DFT results

## Al6SbAs5 (space group P3m1)
DFT-PBEsol results
computed minimum direct band gap: 0.772 eV

## SiGe3C4 (space group P-43m)
AM05 results
computed minimum direct band gap: 1.686 eV

## indium gallium sulfide In2GaS3, free-standing 2D crystal
HSE06@PBE results
computed minimum direct band gap: 2.960 eV

## InBa2SbS5 (space group Cmc21)
HSE06@PBE results
computed minimum direct band gap: 2.493 eV

## InAl3N4 (space group Cm)
HSE06@PBE results
computed minimum direct band gap: 3.483 eV

## lanthanum bismuth aluminum oxide LaBiAl2O6 (space group R32)
DFT (r2SCAN) results
computed minimum direct band gap: 3.196 eV

## Zn3Ba2As2O2 (space group I4/mmm)
DFT-PBEsol results
computed minimum direct band gap: 0.321 eV

## GeSiC2 (space group P-4m2)
r²SCAN+SOC results
computed minimum direct band gap: 2.170 eV